Calculated properties

compound & symmetry & functional & remark & result \\
\hline
Mn$_2$Se$_4$Tl$_3$ & C2/c, monoclinic & r2SCAN+rVV10 & - & volume 27.9 Å³ per atom \\
BiGa & P2$_1$/m, monoclinic & r2SCAN+rVV10 & - & total DOS at the Fermi energy calculated with SOC 0.41 per eV per atom \\
B$_2$Co$_2$La$_2$N$_3$Y & I4/mmm, tetragonal & r²SCAN & - & n(Co 3d) per atom summed over filled states 7.9; occupied Co 3d band centre relative to E$_F$ -1.54 eV; n(B 2p) per atom summed over filled states 2.2; occupied B 2p band centre relative to E$_F$ -3.87 eV; n(N 2p) per atom summed over filled states 4.0; occupied N 2p band centre relative to E$_F$ -3.23 eV \\
Ca$_2$N$_2$O$_{11}$Ti$_6$ & Cm, monoclinic & r²SCAN & - & K/G 2.38; longitudinal sound velocity v$_L$ 7.54 km/s; transverse sound velocity 3.91 km/s; average sound speed v$_{avg}$ 4.38 km/s; Debye temp. 567 K; minimum lattice thermal conductivity κ$_{min}$ 1.6 W/m·K \\
Co$_2$MnSi & P4/mmm, tetragonal & r²SCAN & - & shear modulus 126 GPa; Young's modulus E 320 GPa; ν 0.27; crystallographic density D$_x$ 7.61 g/cm3; bulk modulus B 232 GPa; universal anisotropy index A^U 0.82 \\
Ru$_5$Si$_3$ & Pbam, orthorhombic & r²SCAN & - & average volume of ruthenium atoms by Bader partitioning 14.8 Å^3; average volume of silicon atoms by Bader partitioning 9.6 Å^3 \\
As$_2$Ru$_2$Y & I4/mmm, tetragonal & r²SCAN & metallic, and in good metals electrons carry most of the heat & K/G 2.11; longitudinal sound velocity v$_L$ 5.35 km/s; transverse sound velocity 2.88 km/s; average sound speed v$_{avg}$ 3.22 km/s; Debye temp. 370 K; minimum lattice thermal conductivity κ$_{min}$ 0.92 W/m·K \\
Ag$_2$BiS$_6$V$_3$ & P$\bar{6}$2m, hexagonal & r²SCAN & - & NN V–S separation 2.34 angstrom; NN Ag–S separation 2.67 angstrom; NN Bi–S separation 2.75 angstrom \\
CsLiSnO3 & P21/m & HSE06 & - & calculated band gap 4.10 eV \\
CaLa$_2$Mg$_2$ & Cmcm, orthorhombic & r²SCAN & - & formation energy -0.07 eV per atom \\
Ge$_2$O$_7$SnZr & C2, monoclinic & r²SCAN & - & energy above the convex hull 94 meV/atom; atomisation energy per atom 5.52 eV per atom; crystallographic density D$_x$ 5.16 g/cm3; heat of formation with spin-orbit effects included -2.188 eV per atom \\
NaGaSn2Cl6 & R3 & r2SCAN+rVV10 & - & DOS effective mass m$_d$* of the conduction band 4.6 m_0; effective density of states for electrons at T = 300 K 2.5e+20 per cm³; energy distance from the lowest conduction band to the next 0.25 eV; effective mass of holes 2.2 m_0; hole DOS effective mass 3.1 m_0; effective valence band density of states (300 K) 1.4e+20 per cm³ \\